First-principles data

Calculations on a Ti dopant on a Zr site complexed with a Mg dopant on a Zr site (Ti_Zr–Mg_Zr) in monoclinic zirconium dioxide [P2₁/c, No. 14] (q = -2) with r2SCAN (remark: such values missed their lab check, which had only other elements) yield an initial-state Zr 3d core-level binding energy shift relative to the pristine crystal for an atom 2.7 Å from the defect center of -0.41 eV and an initial-state Zr 3d core-level binding energy shift relative to the pristine crystal for an atom 4.3 Å from the defect center of -0.44 eV.